{"compound": "breithauptite (nickel antimonide)", "space_group": "P6_3/mmc, no. 194", "system": "(11-20)-oriented surface, 7.8 Å film", "method": "DFT (PBEsol)", "avg. NN distance r_NN [Å]": 2.507, "film thickness t from the outermost nuclear positions [Å]": 5.961, "min. internuclear distance [Å]": 2.473}
{"compound": "(001) MnP-type rhodium germanide surface", "system": "16.1 Å film", "method": "DFT (PBEsol)", "avg. NN distance r_NN [Å]": 2.445, "film thickness t from the outermost nuclear positions [Å]": 14.98, "min. internuclear distance [Å]": 2.422}
{"compound": "WAu3", "space_group": "Fm-3m", "method": "DFT (PBEsol)", "avg. NN distance r_NN [Å]": 2.794, "lattice parameter a [Å]": 6.451, "average nearest-neighbor distance around W (CN = 8) [Å]": 2.794, "average nearest-neighbor distance around Au (CN = 8) [Å]": 2.794}
{"compound": "ZnZr2", "system": "slab model of the (100) surface, about 8 Å thick, with Au for the outermost Zn", "method": "DFT (PBE)", "avg. NN distance r_NN [Å]": 2.891, "separation of the outermost nuclei along the surface normal [Å]": 6.398, "distance from a substituted site to the nearest host atom in the film [Å]": 2.878}
{"compound": "MnO", "system": "(001) film, about 11 Å thick, with Ni for the outermost Mn", "method": "DFT (PBE)", "avg. NN distance r_NN [Å]": 2.036, "separation of the outermost nuclei along the surface normal [Å]": 8.604, "distance from a substituted site to the nearest host atom in the film [Å]": 2.225}
{"compound": "(10-10) trigonal SnPb2SeTe2 surface", "space_group": "P-3m1, no. 164", "system": "11.8 Å film", "method": "DFT (PBE)", "avg. NN distance r_NN [Å]": 3.015, "film thickness t from the outermost nuclear positions [Å]": 10.58, "min. internuclear distance [Å]": 2.898}
{"compound": "(11-20) rhombohedral SnCdLi2Ge2 surface", "space_group": "R3m, no. 160", "system": "6.7 Å film", "method": "DFT (PBEsol)", "avg. NN distance r_NN [Å]": 2.690, "film thickness t from the outermost nuclear positions [Å]": 4.990, "min. internuclear distance [Å]": 2.615}
{"compound": "2H-tin disulfide", "space_group": "P-3m1, no. 164", "system": "nanosheet, 1 layer", "method": "PBE+D3(BJ)", "avg. NN distance r_NN [Å]": 2.583, "separation of the outermost nuclei along the surface normal [Å]": 2.969, "lattice parameter a [Å]": 3.662}
{"compound": "CuNi2I6", "space_group": "C2/m", "system": "sheet, 1 layer", "method": "PBE+D3(BJ)", "remark": "not the ground state", "avg. NN distance r_NN [Å]": 2.696, "separation of the outermost nuclei along the surface normal [Å]": 3.309, "lattice parameter a [Å]": 3.835, "b lattice parameter [Å]": 20.44}
{"compound": "(11-20) hexagonal SnNaN surface", "space_group": "P6_3mc, no. 186", "system": "10.0 Å film", "method": "DFT (PBEsol)", "avg. NN distance r_NN [Å]": 2.192, "film thickness t from the outermost nuclear positions [Å]": 9.444, "min. internuclear distance [Å]": 2.008}
{"compound": "(0001) rhombohedral iron(III) sulfide surface", "space_group": "R-3c, no. 167", "system": "4.6 Å film", "method": "DFT (PBEsol)", "remark": "doubtful", "avg. NN distance r_NN [Å]": 2.119, "film thickness t from the outermost nuclear positions [Å]": 2.675, "min. internuclear distance [Å]": 1.907}
{"compound": "YAuGe", "space_group": "P63mc", "system": "(11-20) surface, 6.7 Å film", "method": "DFT (PBE)", "avg. NN distance r_NN [Å]": 2.773, "film thickness t from the outermost nuclear positions [Å]": 5.012, "min. internuclear distance [Å]": 2.671}